compound & space group & system & theory & remark & smallest-magnitude principal value of the ²⁷Al hyperfine tensor [MHz] & intermediate-magnitude principal value of the ²⁷Al hyperfine tensor [MHz] & ²⁷Al principal hyperfine constant Aii (largest in magnitude) [MHz] \\
\hline
wurtzite aluminum nitride & P63mc, #186 & defect pair of C at the N position and C at the N position (C_N–C_N), charge +1, spin 1/2, about Cs symmetry, nucleus: Al with 3 N at 1.89 Å and 2 C at 1.94 to 2.30 Å, 1.94 Å from the atom with the most spin & HSE06 & this charge is never the stable one; the isotropic part lacks core polarization & -7.91 & -8.75 & -10.1 \\
alpha-alumina & R-3c, #167 & Mo at the Al position (Mo_Al), charge +1, spin 1, about C1 symmetry, nucleus: Al with 6 O at 1.83 to 1.99 Å, 3.54 Å from the atom with the most spin, mean of 2 alike & HSE06 & the isotropic part lacks core polarization & 5.21 & 5.30 & 7.72 \\